Computed values

GGA-PBEsol gives NRe₃ in P6̄m2 a formation energy of -0.14 eV per atom.
r²SCAN predicts that Ag₄RuTi₃ in P4/mmm has a formation energy of -0.11 eV per atom.
r²SCAN gives Hg5BeSe2Te4 in P3m1 a formation energy of -0.21 eV per atom.
GGA-PBEsol gives NbPt₂ in Immm a formation energy of -0.74 eV per atom.
DFT-LDA predicts that N₂OTi₂ in C2/m (remark: doubtful: it includes the strain energy of another functional's geometry) has a formation energy of -2.29 eV per atom.
r²SCAN predicts that Al₄AsSb₃ in I4̄2m has a formation energy of -0.35 eV per atom.
GGA-PBEsol gives W2Ta2Si7Ge in I4mm a formation energy of -0.44 eV per atom.
SevenNet-l3i5 (machine-learned potential) gives CaCdSe2 in R-3m a formation energy of -1.23 eV per atom.
DFT-LDA gives ScTeH in P-6m2 a formation energy of -1.11 eV per atom.
optB88-vdW gives AlIn₃Sr₂ in Cm (remark: doubtful: it includes the strain energy of another functional's geometry) a formation energy of -0.51 eV per atom.
r2SCAN+D3(BJ) gives OSb₂TiZr in C2/m a formation energy of -1.32 eV per atom.
GGA-PBEsol predicts that Ba₅Se₄Te in Immm has a formation energy of -2.00 eV per atom.
HSE predicts that Au₄In₄LaSc₂Y in C2/m has a formation energy of -0.73 eV per atom.
GGA-PBEsol predicts that C₂Hf₃N₂Ta in P4/mmm has a formation energy of -1.37 eV per atom.
PET-MAD-S 1.6 (machine-learned potential) gives CuNb in P6₃/mmc (remark: doubtful: it relaxed to a cell whose proportions differ from the given one's by over 8%) a formation energy of 0.62 eV per atom.
HSE predicts that Au₂CaGeTi in I4̄m2 has a formation energy of -0.47 eV per atom.